According to r²SCAN+rVV10, ZnF$_2$(100) on a Bi$_2$MgO$_6$(100) substrate has a separation work of 2.05 J m-2, a shortest interatomic distance across the interface of 1.93 Å and a dipole-induced potential shift at the interface of 0.0950 eV.

At the r²SCAN+rVV10 level, cubic BN(110) on a SrN$_2$O$_6$(110) substrate shows a separation work of 0.675 J m-2, a shortest interatomic distance across the interface of 1.50 Å and a dipole-induced potential shift at the interface of 1.51 eV.

According to r²SCAN+rVV10, P21/m MoTe2(001) on P63/mmc K3Sb(10-10), fit 2 has a shortest interatomic distance across the interface of 3.34 Å and a dipole-induced potential shift at the interface of 2.57 eV.

According to r²SCAN+rVV10 with HSE06 band edges, KI(100) deposited on Bi$_2$Se$_3$(0001) has a valence band offset (film relative to the substrate) of -0.242 eV and a conduction band offset (film relative to the substrate) of 4.25 eV.